Calculated properties

When Pb3Br5Cl (C2/m) is calculated with r2SCAN+rVV10, the mean Bader effective charge Q_B of Pb is 1.25 e, the mean Bader effective charge Q_B of Br is -0.61 e and the mean Bader effective charge Q_B of Cl is -0.69 e.
We ran r2SCAN+rVV10 on manganese zirconium telluride (MnZrTe₃) (P2₁/m) and found that its elastic stiffness C46 is 0.6 GPa.